Calculated properties

We ran r2SCAN+rVV10 and r2SCAN on Ge3TeSe2 (P3m1) and found that its Fröhlich polaron constant α of conduction electrons is 0.309, its conduction-band polaron binding energy is 6.5 meV, its Fröhlich α (holes) is 0.281, its polaron binding energy for holes is 5.8 meV, its polaron mass for holes is 0.28 mₑ and its ⟨ħω_LO⟩ is 21 meV.
When Ag2ZnSnS4 (I-4) is calculated with r²SCAN, the Fröhlich polaron constant α of conduction electrons is 0.356, the conduction-band polaron binding energy is 12 meV, the polaron-renormalized electron effective mass is 0.17 mₑ, the Fröhlich α (holes) is 0.690, the polaron binding energy for holes is 24 meV and the ⟨ħω_LO⟩ is 34 meV.
We ran r²SCAN on orthorhombic Ca3SiO (Imma) and found that its Fröhlich polaron constant α of conduction electrons is 0.267, its conduction-band polaron binding energy is 9.6 meV, its polaron-renormalized electron effective mass is 0.12 mₑ, its Fröhlich α (holes) is 0.296, its polaron binding energy for holes is 11 meV and its polaron mass for holes is 0.14 mₑ.
We ran r²SCAN on tetragonal AgZn2InS4 (I-42m) and found that its Fröhlich polaron constant α of conduction electrons is 0.455, its conduction-band polaron binding energy is 17 meV, its polaron-renormalized electron effective mass is 0.19 mₑ, its Fröhlich α (holes) is 0.956, its polaron binding energy for holes is 37 meV and its polaron mass for holes is 0.86 mₑ.